Calculated properties

a mean-field microkinetic model on rev-vdW-DF2 (worse than guessing on published processes) gives Rh thermal ALD on Rh(211) (precursor: RhCp(1,3-butadiene), first reactant: O2, second reactant: H2) (doses: 10 Pa for 2 s then 100 Pa for 10 s then 100 Pa for 10 s, with 5 s purges) (remark: this model missed its lab check; every site acts as a step edge in the model; the precursor already loosens a ligand as it lands; the model has no sink for the precursor's carbon, so any that stays limits growth; saturation is unsure, as dense layers rebuild the surface; self-limited growth; the cycles swing, perhaps falsely, and their mean is taken) a net Rh growth per cycle at 200 °C of 1.3 atoms/nm².